Computed values

crystal	symmetry	system	theory	computed E_gap [eV]
Mg3S2Te	P-3m1	-3% uniaxial deformation along [11-20]	DFT-HSE06	0.50
C4H12Br4FeP	F-43m	at 0.5 GPa	HISS	3.61